Relaxed structures from a DFT study of Mg on Al's site next to Mg on Al's site in AlN (P63mc)

They can include metastable forms, forms that only their symmetry keeps from distorting, and reference structures, such as a clean host or a free molecule. Many lattices were held, and may come from another functional. Learned potentials proposed many of the starting structures, and made any amorphous part.

A supercell with the defect (78 Al, 2 Mg and 80 N atoms, charge -1, net moment 1 μB), relaxed in HSE06:
160
Lattice="-12.4285 0 0 6.2142 -5.3817 9.9579 -1.5536 13.4542 0" pbc="T T T"
Al -12.416 1.797 0.011
Al -9.313 1.793 0
Al -3.099 1.798 0.008
Al -4.668 4.491 0.004
Al -1.543 4.492 0.006
Al -12.425 7.177 0.001
Al -9.323 7.176 0.001
Al -6.217 7.18 0.001
Al -10.876 9.868 0.029
Al -1.553 9.865 0
Al -3.107 12.547 0.005
Al -12.426 12.557 0
N -10.88 -0.891 1.892
N -7.76 -0.892 1.893
N -4.659 -0.908 1.907
N -1.555 -0.897 1.902
N -9.32 1.793 1.901
N -6.218 1.802 1.905
N -3.091 1.802 1.913
N 0.005 1.797 1.906
N -10.874 4.48 1.897
N -7.768 4.485 1.898
N -4.661 4.488 1.903
N -1.55 4.482 1.898
N -9.32 7.167 1.892
N -6.216 7.175 1.901
N -3.109 7.173 1.893
N -0.002 7.163 1.89
N -10.883 9.864 1.939
N -7.765 9.867 1.893
N -4.665 9.866 1.892
N -1.565 9.87 1.89
Al -10.873 0.898 2.495
Al -7.763 0.9 2.491
Al -4.657 0.897 2.466
Al -1.549 0.898 2.493
Al -9.319 3.587 2.49
Al -6.214 3.59 2.49
Al -3.105 3.59 2.492
Al 0.001 3.591 2.494
Al -10.873 6.277 2.487
Al -7.769 6.277 2.494
Al -4.661 6.281 2.492
Al -1.558 6.275 2.49
Al -9.308 8.958 2.506
Al -6.215 8.971 2.491
Al -3.115 8.969 2.486
Al -0.03 8.953 2.514
Al -10.874 11.681 2.505
Al -7.769 11.658 2.491
Al -4.661 11.657 2.491
Al -1.552 11.662 2.488
N -6.215 -1.794 4.394
N -3.106 -1.792 4.392
N -0.003 -1.78 4.378
N -9.322 -1.662 4.372
N -7.753 0.922 4.39
N -4.659 0.895 4.38
N -1.554 0.902 4.392
N 1.542 0.923 4.393
N -9.318 3.586 4.389
N -6.207 3.59 4.39
N -3.115 3.581 4.39
N -0.005 3.593 4.393
N -1.586 6.243 4.375
N -7.754 6.255 4.393
N -4.664 6.277 4.39
N 1.562 6.267 4.377
N -9.216 8.902 4.372
N -0.141 8.886 4.373
N -6.201 8.968 4.387
N -3.147 8.963 4.372
Mg 1.522 9.851 4.892
Al -7.767 -0.876 4.973
Al -4.662 -0.897 4.972
Al -1.552 -0.894 4.981
Al 1.55 -0.877 4.977
Al -9.32 1.793 4.976
Al -6.202 1.8 4.973
Al -3.112 1.791 4.974
Al -0.006 1.803 4.981
Al -7.762 4.474 4.979
Al -4.659 4.488 4.979
Al -1.566 4.474 4.985
Al 1.555 4.483 4.98
Al -0.026 7.134 4.973
Al -9.309 7.162 4.976
Al -6.215 7.175 4.977
Al -3.109 7.177 4.974
Al -7.757 9.855 4.974
Al -4.666 9.866 4.982
Al -1.598 9.865 4.973
N -0.127 -3.509 6.831
N 0.001 7.019 6.83
N -6.186 -3.587 6.881
N -3.129 -3.584 6.881
N -7.745 -0.867 6.88
N -4.661 -0.894 6.876
N -1.57 -0.868 6.88
N 1.548 -0.882 6.886
N -6.203 1.804 6.878
N -3.117 1.795 6.878
N -0.005 1.798 6.881
N 3.112 1.788 6.88
N -7.761 4.474 6.882
N -4.661 4.488 6.88
N -1.573 4.453 6.884
N 1.569 4.454 6.879
N -9.312 7.16 6.886
N -6.212 7.171 6.883
N -3.108 7.176 6.879
N 3.251 -3.504 7.02
Mg -0.059 8.932 7.405
Al -6.209 -1.793 7.465
Al -3.106 -1.791 7.463
Al -0.021 -1.785 7.459
Al 3.124 -1.706 7.496
Al -7.754 0.915 7.467
Al -4.66 0.895 7.466
Al -1.561 0.909 7.468
Al 1.547 0.908 7.468
Al -6.206 3.592 7.474
Al -3.119 3.582 7.476
Al -0.002 3.59 7.465
Al 3.114 3.578 7.469
Al -7.762 6.266 7.468
Al -4.654 6.279 7.472
Al -1.55 6.255 7.458
Al 1.549 6.255 7.458
Al -9.242 8.938 7.499
Al -6.203 8.966 7.472
Al -3.119 8.985 7.459
N -4.655 -4.485 9.372
N -1.551 -4.482 9.368
N 4.68 -4.49 9.39
N -6.211 -1.794 9.368
N -3.106 -1.792 9.367
N -0.001 -1.783 9.369
N 3.111 -1.774 9.388
N -4.66 0.896 9.365
N -1.555 0.903 9.369
N 1.552 0.904 9.369
N 4.664 0.903 9.366
N -6.209 3.59 9.374
N -3.115 3.589 9.378
N -0.001 3.589 9.366
N 3.11 3.586 9.367
N -7.763 6.276 9.367
N -4.658 6.276 9.375
N -1.552 6.278 9.365
N 1.56 6.273 9.367
N 1.574 -4.474 9.465
Al 0.012 -3.584 9.954
Al -4.657 -0.898 9.956
Al -1.553 -0.894 9.955
Al 3.108 1.795 9.957
Al -1.554 4.489 9.956
Al 1.553 4.485 9.954
Al -3.099 7.179 9.953
Al 0.007 7.181 9.955
